Simulation summary

* BaNb7O9 (P4/mmm), r2SCAN structure: HSE06 product of bulk resistivity and electron mean free path for current along a, with constant mean free path 24.2 ×10⁻¹⁶ Ω m², ρ₀λ product along c (constant mean free path approximation) 159 ×10⁻¹⁶ Ω m², resistivity-mean free path product ρλ in the constant-λ approximation (from the orientationally averaged conductivity) 33.7 ×10⁻¹⁶ Ω m²
* Ga (Cmcm): TASK (remark: not checked against measurements; the lattice has imaginary phonons at 295 K in one or more functionals) product of bulk resistivity and electron mean free path for current along a, with constant mean free path 8.76 ×10⁻¹⁶ Ω m², (ρ₀λ)_b, constant mean free path 8.51 ×10⁻¹⁶ Ω m², ρ₀λ product along c (constant mean free path approximation) 5.67 ×10⁻¹⁶ Ω m², (ρ₀λ)_avg, average over transport directions, constant mean free path 7.35 ×10⁻¹⁶ Ω m²
* YPd2Si2 (#139), r2SCAN lattice parameters and atomic positions: LAK product of bulk resistivity and electron mean free path for current along a, with constant mean free path 14.9 ×10⁻¹⁶ Ω m², ρ₀λ product along c (constant mean free path approximation) 7.58 ×10⁻¹⁶ Ω m², resistivity-mean free path product ρλ in the constant-λ approximation (from the orientationally averaged conductivity) 11.3 ×10⁻¹⁶ Ω m²
* Ca4Ni4Ge3 (Cmcm), r2SCAN structure, axes a < b < c: PBEsol product of bulk resistivity and electron mean free path for current along a, with constant mean free path 10.8 ×10⁻¹⁶ Ω m², (ρ₀λ)_b, constant mean free path 157 ×10⁻¹⁶ Ω m², ρ₀λ product along c (constant mean free path approximation) 22.8 ×10⁻¹⁶ Ω m², resistivity-mean free path product ρλ in the constant-λ approximation (from the orientationally averaged conductivity) 21.0 ×10⁻¹⁶ Ω m²
* Au3Cd5 (#140), r2SCAN lattice parameters and atomic positions: r²SCAN product of bulk resistivity and electron mean free path for current along a, with constant mean free path 23.5 ×10⁻¹⁶ Ω m², ρ₀λ product along c (constant mean free path approximation) 21.0 ×10⁻¹⁶ Ω m², resistivity-mean free path product ρλ in the constant-λ approximation (from the orientationally averaged conductivity) 22.6 ×10⁻¹⁶ Ω m²
* Re3N (P-6m2), r2SCAN structure: r²SCAN product of bulk resistivity and electron mean free path for current along a, with constant mean free path 10.4 ×10⁻¹⁶ Ω m², ρ₀λ product along c (constant mean free path approximation) 6.22 ×10⁻¹⁶ Ω m², resistivity-mean free path product ρλ in the constant-λ approximation (from the orientationally averaged conductivity) 8.49 ×10⁻¹⁶ Ω m²
* LiRuGa2 (#225), r2SCAN lattice parameters and atomic positions: HSE06 resistivity–mean free path product, constant-λ approximation 8.71 ×10⁻¹⁶ Ω m²
* SrIrIn4 (#51), r²SCAN geometry, b < c < a setting: HSE06 product of bulk resistivity and electron mean free path for current along a, with constant mean free path 38.7 ×10⁻¹⁶ Ω m², (ρ₀λ)_b, constant mean free path 21.0 ×10⁻¹⁶ Ω m², ρ₀λ product along c (constant mean free path approximation) 38.8 ×10⁻¹⁶ Ω m², resistivity-mean free path product ρλ in the constant-λ approximation (from the orientationally averaged conductivity) 30.2 ×10⁻¹⁶ Ω m²
* CoGa3 (#136), r2SCAN lattice parameters and atomic positions: HSE06 product of bulk resistivity and electron mean free path for current along a, with constant mean free path 36.7 ×10⁻¹⁶ Ω m², ρ₀λ product along c (constant mean free path approximation) 35.3 ×10⁻¹⁶ Ω m², resistivity-mean free path product ρλ in the constant-λ approximation (from the orientationally averaged conductivity) 36.2 ×10⁻¹⁶ Ω m²
* beta-WB (#63), r2SCAN-relaxed structure, c < a < b: r²SCAN product of bulk resistivity and electron mean free path for current along a, with constant mean free path 8.93 ×10⁻¹⁶ Ω m², (ρ₀λ)_b, constant mean free path 7.64 ×10⁻¹⁶ Ω m², ρ₀λ product along c (constant mean free path approximation) 5.68 ×10⁻¹⁶ Ω m², resistivity-mean free path product ρλ in the constant-λ approximation (from the orientationally averaged conductivity) 7.16 ×10⁻¹⁶ Ω m²
* Li2AgSn2 (#141), r2SCAN lattice parameters and atomic positions: PBEsol product of bulk resistivity and electron mean free path for current along a, with constant mean free path 19.4 ×10⁻¹⁶ Ω m², ρ₀λ product along c (constant mean free path approximation) 28.6 ×10⁻¹⁶ Ω m², resistivity-mean free path product ρλ in the constant-λ approximation (from the orientationally averaged conductivity) 21.7 ×10⁻¹⁶ Ω m²
* Ti2Rh (#139), r2SCAN lattice parameters and atomic positions: r2SCAN with spin–orbit coupling product of bulk resistivity and electron mean free path for current along a, with constant mean free path 12.9 ×10⁻¹⁶ Ω m², ρ₀λ product along c (constant mean free path approximation) 22.2 ×10⁻¹⁶ Ω m², resistivity-mean free path product ρλ in the constant-λ approximation (from the orientationally averaged conductivity) 15.0 ×10⁻¹⁶ Ω m²
* LiRhIn2 (#225), r2SCAN lattice parameters and atomic positions: PBEsol resistivity–mean free path product, constant-λ approximation 9.45 ×10⁻¹⁶ Ω m²
* K4Au7Ge2 (#166), r2SCAN lattice parameters and atomic positions: LAK product of bulk resistivity and electron mean free path for current along a, with constant mean free path 54.6 ×10⁻¹⁶ Ω m², ρ₀λ product along c (constant mean free path approximation) 29.3 ×10⁻¹⁶ Ω m², resistivity-mean free path product ρλ in the constant-λ approximation (from the orientationally averaged conductivity) 42.4 ×10⁻¹⁶ Ω m²
* BiPtSe (P213), r2SCAN structure: r²SCAN resistivity–mean free path product, constant-λ approximation 21.3 ×10⁻¹⁶ Ω m²
* TaB (Cmcm): r²SCAN (remark: not checked against measurements) product of bulk resistivity and electron mean free path for current along a, with constant mean free path 19.1 ×10⁻¹⁶ Ω m², (ρ₀λ)_b, constant mean free path 13.0 ×10⁻¹⁶ Ω m², ρ₀λ product along c (constant mean free path approximation) 12.9 ×10⁻¹⁶ Ω m², (ρ₀λ)_avg, average over transport directions, constant mean free path 14.5 ×10⁻¹⁶ Ω m²
* Fe3Al2Si4 (#63), r2SCAN-relaxed structure, a < c < b: HSE06 product of bulk resistivity and electron mean free path for current along a, with constant mean free path 9.57 ×10⁻¹⁶ Ω m², (ρ₀λ)_b, constant mean free path 206 ×10⁻¹⁶ Ω m², ρ₀λ product along c (constant mean free path approximation) 205 ×10⁻¹⁶ Ω m², resistivity-mean free path product ρλ in the constant-λ approximation (from the orientationally averaged conductivity) 26.3 ×10⁻¹⁶ Ω m²
* Au3In (Pmmn), with the a axis shorter than b: r2SCAN with spin–orbit coupling (remark: not checked against measurements) product of bulk resistivity and electron mean free path for current along a, with constant mean free path 8.72 ×10⁻¹⁶ Ω m², (ρ₀λ)_b, constant mean free path 9.97 ×10⁻¹⁶ Ω m², ρ₀λ product along c (constant mean free path approximation) 11.1 ×10⁻¹⁶ Ω m², (ρ₀λ)_avg, average over transport directions, constant mean free path 9.84 ×10⁻¹⁶ Ω m²
* LaMgRh (#62), relaxed using the r2SCAN functional, b the shortest axis and c the longest: r²SCAN product of bulk resistivity and electron mean free path for current along a, with constant mean free path 29.3 ×10⁻¹⁶ Ω m², (ρ₀λ)_b, constant mean free path 19.0 ×10⁻¹⁶ Ω m², ρ₀λ product along c (constant mean free path approximation) 43.0 ×10⁻¹⁶ Ω m², resistivity-mean free path product ρλ in the constant-λ approximation (from the orientationally averaged conductivity) 27.3 ×10⁻¹⁶ Ω m²
* Lu5In3 (P63/mcm), r2SCAN structure: r2SCAN with spin–orbit coupling (remark: a lower, magnetic state may exist) product of bulk resistivity and electron mean free path for current along a, with constant mean free path 29.5 ×10⁻¹⁶ Ω m², ρ₀λ product along c (constant mean free path approximation) 22.6 ×10⁻¹⁶ Ω m², resistivity-mean free path product ρλ in the constant-λ approximation (from the orientationally averaged conductivity) 26.8 ×10⁻¹⁶ Ω m²
* CrSi2-type HfSn2, r2SCAN lattice parameters and atomic positions: r²SCAN product of bulk resistivity and electron mean free path for current along a, with constant mean free path 15.1 ×10⁻¹⁶ Ω m², ρ₀λ product along c (constant mean free path approximation) 19.1 ×10⁻¹⁶ Ω m², resistivity-mean free path product ρλ in the constant-λ approximation (from the orientationally averaged conductivity) 16.2 ×10⁻¹⁶ Ω m²
* Mo3B2 (P4/mbm): LAK (remark: not checked against measurements) product of bulk resistivity and electron mean free path for current along a, with constant mean free path 8.24 ×10⁻¹⁶ Ω m², ρ₀λ product along c (constant mean free path approximation) 9.99 ×10⁻¹⁶ Ω m², (ρ₀λ)_avg, average over transport directions, constant mean free path 8.75 ×10⁻¹⁶ Ω m²
* Lu2Zn17 (#166), r2SCAN lattice parameters and atomic positions: LAK product of bulk resistivity and electron mean free path for current along a, with constant mean free path 20.0 ×10⁻¹⁶ Ω m², ρ₀λ product along c (constant mean free path approximation) 19.0 ×10⁻¹⁶ Ω m², resistivity-mean free path product ρλ in the constant-λ approximation (from the orientationally averaged conductivity) 19.7 ×10⁻¹⁶ Ω m²
* Lu6MoSb2 (#189), r2SCAN lattice parameters and atomic positions: HSE06 (remark: without dispersion, so weakly bound layers or chains may lie too far apart) product of bulk resistivity and electron mean free path for current along a, with constant mean free path 111 ×10⁻¹⁶ Ω m², ρ₀λ product along c (constant mean free path approximation) 266 ×10⁻¹⁶ Ω m², resistivity-mean free path product ρλ in the constant-λ approximation (from the orientationally averaged conductivity) 138 ×10⁻¹⁶ Ω m²
* Ca2Os3B5 (C2), r2SCAN structure, axes b < c < a: r²SCAN resistivity-mean free path product ρλ in the constant-λ approximation (from the orientationally averaged conductivity) 25.6 ×10⁻¹⁶ Ω m²
* LiIrIn2 (Fm-3m): r2SCAN with spin–orbit coupling (remark: not checked against measurements) resistivity–mean free path product, constant-λ approximation 10.2 ×10⁻¹⁶ Ω m²
* RuAl6 (#63), relaxed using the r2SCAN functional, b the shortest axis and c the longest: LAK product of bulk resistivity and electron mean free path for current along a, with constant mean free path 69.4 ×10⁻¹⁶ Ω m², (ρ₀λ)_b, constant mean free path 17.0 ×10⁻¹⁶ Ω m², ρ₀λ product along c (constant mean free path approximation) 21.9 ×10⁻¹⁶ Ω m², resistivity-mean free path product ρλ in the constant-λ approximation (from the orientationally averaged conductivity) 25.3 ×10⁻¹⁶ Ω m²
* A15 Nb3Pt, r2SCAN lattice parameters and atomic positions: r2SCAN with spin–orbit coupling (remark: the lattice has imaginary phonons at 295 K in one or more functionals) resistivity–mean free path product, constant-λ approximation 18.2 ×10⁻¹⁶ Ω m²
* YPtAl (#62), relaxed using the r2SCAN functional, b the shortest axis and c the longest: HSE06 product of bulk resistivity and electron mean free path for current along a, with constant mean free path 17.6 ×10⁻¹⁶ Ω m², (ρ₀λ)_b, constant mean free path 17.2 ×10⁻¹⁶ Ω m², ρ₀λ product along c (constant mean free path approximation) 26.4 ×10⁻¹⁶ Ω m², resistivity-mean free path product ρλ in the constant-λ approximation (from the orientationally averaged conductivity) 19.6 ×10⁻¹⁶ Ω m²
* RhHg2 (#123), r2SCAN lattice parameters and atomic positions: r2SCAN with spin–orbit coupling product of bulk resistivity and electron mean free path for current along a, with constant mean free path 14.9 ×10⁻¹⁶ Ω m², ρ₀λ product along c (constant mean free path approximation) 18.1 ×10⁻¹⁶ Ω m², resistivity-mean free path product ρλ in the constant-λ approximation (from the orientationally averaged conductivity) 15.8 ×10⁻¹⁶ Ω m²
* B19 MoIr (#51): r²SCAN (remark: not checked against measurements; the phonons aren't converged) product of bulk resistivity and electron mean free path for current along a, with constant mean free path 6.40 ×10⁻¹⁶ Ω m², (ρ₀λ)_b, constant mean free path 6.13 ×10⁻¹⁶ Ω m², ρ₀λ product along c (constant mean free path approximation) 8.37 ×10⁻¹⁶ Ω m², (ρ₀λ)_avg, average over transport directions, constant mean free path 6.83 ×10⁻¹⁶ Ω m²
* Li2RhAl (F-43m), r2SCAN structure: r²SCAN resistivity–mean free path product, constant-λ approximation 9.60 ×10⁻¹⁶ Ω m²